First-principles data

At the optB88-vdW//rev-vdW-DF2 level, AlH2(Me-amd) adsorbed on Al/Cu-terminated η2-CuAl(001) (axes b < c < a) (Me-amd: N,N'-dimethylacetamidinate) (remark: the same calculation in rev-vdW-DF2 missed its lab check on binding energies) shows a harmonic free energy of adsorption at 10 Pa (200 °C) of -0.83 eV, a harmonic free energy of adsorption at 10 Pa (300 °C) of -0.48 eV and a harmonic free energy of adsorption at 10 Pa (400 °C) of -0.14 eV.